According to PBEsol on HSE06 geometries, the vacancy neighboring antimony on a lattice site (V_Si–Sb_Si) in diamond cubic silicon (charge -2, spin 1/2, about D3d symmetry, nucleus: Si with 4 Si at 2.35 to 2.36 Å, 3.92 Å from the atom with the most spin, mean of 12 alike) (remark: probably depends on the cell's size; sensitive to the k-mesh; rough, as it's sensitive to the k-mesh; the isotropic part lacks core polarization) has a ²⁹Si isotropic hyperfine coupling constant of -8.46 MHz and a ²⁹Si anisotropic hyperfine parameter b (with A∥ = a + 2b) of -0.43 MHz.